trigonal B2NP in P3m1 by PBE → cell length a 2.897 Å, lattice constant c 4.871 Å